{"formula": "Zr2Si", "sg": "I4/mcm", "case": "-2.4% uniaxial strain along [110]", "xc": "CHGNet 0.3.0 (machine-learned potential)", "E(ε) − E(0) [meV per atom]": 3.478, "σ (uniaxial, tension positive) [GPa]": -2.295}
{"formula": "Cu₂Y₃GdO₈", "sg": "Amm2", "case": "+2% [010] uniaxial strain", "xc": "CHGNet 0.3.0 (machine-learned potential)", "E(ε) − E(0) [meV per atom]": 3.768, "σ (uniaxial, tension positive) [GPa]": 4.734}
{"formula": "TlSe-type In₀.₅Ga₀.₅Te", "case": "(100) biaxial strain, ε_∥ = -3%, ε_⊥ = 0", "xc": "DFT (PBEsol)", "E(ε) − E(0) [meV per atom]": 15.13, "mean in-plane stress (negative in compression) [GPa]": -2.931}
{"formula": "NiCo₂Fe₅", "sg": "R3m", "case": "biaxial ε_∥ = +3.6%, (0001) plane", "xc": "MEAM (force field)", "E(ε) − E(0) [meV per atom]": 34.68, "mean in-plane stress (negative in compression) [GPa]": 12.57}
{"formula": "GaAl2P3", "sg": "P3m1", "case": "+1.6% uniaxial strain along [0001], other dimensions held", "xc": "DFT (r2SCAN)", "E(ε) − E(0) [meV per atom]": 2.808, "σ (uniaxial, tension positive) [GPa]": 2.805}
{"formula": "ordered In₂Al₀.₅Ga₂.₅As₄Bi", "sg": "C2", "case": "[010]–[100] shear strain: +2.25%", "xc": "PET-MAD-S 1.6 (machine-learned potential)", "E(ε) − E(0) [meV per atom]": 1.620, "stress in shear [GPa]": 0.881}
{"formula": "Fe5Co2", "sg": "C2/m", "case": "+1.5% uniaxial strain along [010]", "xc": "MACE-MPA-0 (machine-learned potential)", "E(ε) − E(0) [meV per atom]": 1.386, "σ (uniaxial, tension positive) [GPa]": 2.486}
{"formula": "Ga₂Al₂In₂Te₅Se", "sg": "Cm", "case": "[010] axis strained by +4.5%, remaining dimensions unchanged", "xc": "MACE-MPA-0+D3(BJ) (machine-learned potential)", "E(ε) − E(0) [meV per atom]": 11.54, "σ (uniaxial, tension positive) [GPa]": 2.497}
{"formula": "Sb2Si3S9", "sg": "P63/m", "case": "+2% biaxial strain in the (0001) plane, other dimensions held", "xc": "PET-MAD-S 1.6+D3(BJ) (machine-learned potential)", "E(ε) − E(0) [meV per atom]": 4.141, "mean in-plane stress (negative in compression) [GPa]": 1.233}
{"formula": "LiSb₃O₄Br₂", "sg": "Amm2", "case": "(100) biaxial strain, ε_∥ = +2%, ε_⊥ = 0", "xc": "MACE-MPA-0 (machine-learned potential)", "E(ε) − E(0) [meV per atom]": 4.341, "mean in-plane stress (negative in compression) [GPa]": 1.762}
{"formula": "CsPdO6Br", "sg": "P312", "case": "+0.75% biaxial strain in the (11-20) plane", "xc": "PET-OMat-S (machine-learned potential)", "E(ε) − E(0) [meV per atom]": 0.580, "mean in-plane stress (negative in compression) [GPa]": 0.710}
{"formula": "SrSb4O6Br2", "sg": "I4/mmm", "case": "-1.5% biaxial strain in the (001) plane", "xc": "SevenNet-l3i5+D3(BJ) (machine-learned potential)", "E(ε) − E(0) [meV per atom]": 3.922, "mean in-plane stress (negative in compression) [GPa]": -2.420}
{"formula": "RhC₆N₆H₃", "sg": "P3̄1m", "case": "biaxial ε_∥ = -2.4%, (0001) plane", "xc": "PET-OMat-S (machine-learned potential)", "E(ε) − E(0) [meV per atom]": 1.126, "mean in-plane stress (negative in compression) [GPa]": -0.505}
{"formula": "ordered Mg₀.₅Zn₀.₅O", "sg": "C2/m", "case": "biaxial ε_∥ = -3%, (001) plane", "xc": "DFT (PBEsol)", "E(ε) − E(0) [meV per atom]": 20.43, "mean in-plane stress (negative in compression) [GPa]": -11.66}
{"formula": "CuFeNb₃", "sg": "Fmmm", "case": "biaxial ε_∥ = -2.25%, (001) plane", "xc": "PET-MAD-S 1.6 (machine-learned potential)", "E(ε) − E(0) [meV per atom]": 10.77, "mean in-plane stress (negative in compression) [GPa]": -4.750}
{"formula": "Al₅Co₄Ta", "sg": "P4/mmm", "case": "biaxial ε_∥ = +1%, (001) plane", "xc": "MACE-MPA-0 (machine-learned potential)", "E(ε) − E(0) [meV per atom]": 2.253, "mean in-plane stress (negative in compression) [GPa]": 2.859}